Computed values

hydroxylated α-cristobalite SiO2(101) (single silanols, 4.9 OH/nm²), reaction O-SiH(NMe2)2* + NH2 → O-Si(NMe2)2* + NH3 (hydrogen abstraction by a radical; following O-H* + SiH(NMe2)3 → O-SiH(NMe2)2* + HNMe2; the grafted Si is bonded to one O of the surface), 1.63 nm² cell | HSE06-D3(BJ)//r²SCAN+rVV10 (remark: not checked against measurements; no other adsorption site was searched) | energy change on reactant adsorption (adsorbed minus separated): -0.33 eV
InGaZnO4 quenched into the amorphous state at 3 K ps⁻¹, O atom (neighbours Ga at 1.82 Å (which has 3 O), Ga at 1.89 Å (4 O), Zn at 2.18 Å (4 O); 2.22 Å from the defect) at an O vacancy holding one H (charge 0; as H on metal; the missing O was bonded to 1 In, 1 Ga and 1 Zn; nearest metals Zn at 1.7 Å, In at 2.0 Å, Ga at 2.4 Å, Ga at 3.4 Å and Ga at 3.6 Å) | HSE06 on r²SCAN geometries (remark: not checked against measurements; a learned potential made the glass; this form is never the stable one in HSE06) | contact hyperfine parameter for O-17: -31.9 MHz | principal ¹⁷O HFCC (smallest in magnitude): -16.0 MHz | ¹⁷O hyperfine principal value (intermediate in magnitude): -16.7 MHz | principal ¹⁷O hyperfine coupling constant of largest magnitude: -63.0 MHz
monoclinic HfO2 (P2_1/c), Ag in an interstitial position, net spin 0 μB at charge +3 and 1 μB at charge +2 | HISS | offset ΔQ of the potential energy curve minima for charge states +3 and +2: 2.07 amu^½ Å | largest shift in atomic position between the relaxed +3 and +2 charge states: 0.12 Å
isolated neutral As–Nb atom pair, lowest electronic state found, head-on collision, by centre-of-mass energy | scalar-relativistic PBE0 (remark: not checked against measurements) | turning-point distance for a collision energy of 1 eV: 1.807 Å | turning-point distance for a collision energy of 3 eV: 1.738 Å | turning-point distance for a collision energy of 10 eV: 1.592 Å | turning-point distance for a collision energy of 30 eV: 1.380 Å | turning-point distance for a collision energy of 100 eV: 1.109 Å | turning-point distance for a collision energy of 300 eV: 0.855 Å